{"compound": "In_Si–H complex near the Si(001)/Si3N4 interface", "system": "3.9 Å deep in Si, measured from interface 1", "method": "HISS", "remark": "one site in one model; not checked against measurements", "binding energy (positive if bound) relative to a free H atom (charge 0 before and after) [eV]": 3.38, "binding energy (positive if bound) relative to a free H atom (Fermi level at the VBM of Si) [eV]": 2.71, "binding energy (positive if bound) relative to a free H atom (Fermi level at mid-gap of Si) [eV]": 2.93, "binding energy (positive if bound) relative to a free H atom (Fermi level at the CBM of Si) [eV]": 2.23}
{"compound": "an O vacancy with added H near the interface of SiO2 on Si0.5Ge0.5(001) strained to Si", "system": "0.3 Å into the Si0.5Ge0.5 from interface 1", "method": "r²SCAN", "remark": "one site in one model; not checked against measurements", "binding energy (positive if bound) relative to a free H atom (charge 0 before and after) [eV]": 1.84, "binding energy (positive if bound) relative to a free H atom (Fermi level at the VBM of Si0.5Ge0.5) [eV]": 1.96, "binding energy (positive if bound) relative to a free H atom (Fermi level at mid-gap of Si0.5Ge0.5) [eV]": 1.87, "binding energy (positive if bound) relative to a free H atom (Fermi level at the CBM of Si0.5Ge0.5) [eV]": 2.08}